Simulation summary

barium copper oxide (BaCu$_{2}$O$_{4}$) (Cmmm) | r2SCAN | shear modulus G 29 GPa | Young's modulus E 76 GPa
BaMg$_{3}$CrO$_{4}$(PO$_{4}$)$_{2}$ (P$\bar{3}$) | r2SCAN+rVV10 | shear modulus G 49 GPa | Young's modulus E 119 GPa
Ni-Zn compound Ni$_{7}$Zn$_{3}$ (Cmmm) | r2SCAN | shear modulus G 74 GPa | Young's modulus E 196 GPa
cerium thorium oxide (CeThO$_{4}$) (P4/mmm) | PBEsol | shear modulus G 85 GPa | Young's modulus E 223 GPa
Cs-Hf-Bi compound CsHf$_{11}$Bi$_{3}$ (P$\bar{3}$m1) | r2SCAN | shear modulus G 16 GPa | Young's modulus E 42 GPa
barium indate (Pnma) | r2SCAN+U | shear modulus G 42 GPa | Young's modulus E 112 GPa
WMoSe$_{2}$S$_{2}$ (P3m1) | r2SCAN+rVV10 | shear modulus G 40 GPa | Young's modulus E 96 GPa
Au$_{5}$RuSb$_{5}$BrF$_{36}$ (P$\bar{1}$) | r2SCAN+rVV10 | shear modulus G 8 GPa | Young's modulus E 21 GPa
CaNiGa2 (Cmcm) | r2SCAN | shear modulus G 39 GPa | Young's modulus E 97 GPa
Ni-In-Bi compound Ni$_{3}$In$_{2}$Bi (P6/mmm) | r2SCAN | shear modulus G 39 GPa | Young's modulus E 105 GPa
LiMgRuIrSi2 (P2221) | r2SCAN | shear modulus G 53 GPa | Young's modulus E 134 GPa
barium yttrium iron oxide (Ba$_{2}$YFeO$_{5}$) (P2$_{1}$/c) | r2SCAN+U | shear modulus G 41 GPa | Young's modulus E 106 GPa